We ran B3LYP-D4/C-PCM on the first transition state in the aqueous cleavage of the Ti-O bond of Ti(OSiH3)2(OH)-OSiH3 (a cluster model of a silicate of Ti) by F⁻ (3 further explicit waters, etchant at 1 mol/L, a path on which the metal first binds the new group; at this point: Ti-F forms) and found that its titanium–oxygen separation along the bond to the leaving group is 1.807 Å, its unsigned wavenumber of the imaginary mode is 92 cm⁻¹, its forming Ti–F bond distance is 2.876 Å and its angle between the incoming and leaving groups at the reaction center is 168 deg.
We ran B3LYP-D4/C-PCM on the first intermediate (INT1) of the Ti(OH)3-OTi(OH)3 + HF2⁻ reaction in water (Ti–O bond cleavage, cluster model of TiO2) (6 further explicit waters, etchant at 1 mol/L, a path on which the metal first binds the new group; at this point: with the bond whole and a new group other than water on the metal) and found that its titanium–oxygen separation along the bond to the leaving group is 1.885 Å, its internuclear separation R(Ti–F) of the new bond is 1.869 Å and its bond angle between the newly attached and departing groups is 98 deg.
When the first transition state in the aqueous cleavage of the Ti-O bond of TiF3-OSi(OH)3 (a cluster model of a silicate of Ti) by HF with H3O⁺ (3 further explicit waters, etchant at 1 mol/L, its parts already together, a path on which the metal first binds the new group; at this point: Ti-F forms and H transfer) is calculated with B3LYP-D4/C-PCM, the titanium–oxygen separation along the bond to the leaving group is 1.816 Å, the unsigned wavenumber of the imaginary mode is 93 cm⁻¹, the forming Ti–F bond distance is 2.836 Å and the angle between the incoming and leaving groups at the reaction center is 75 deg.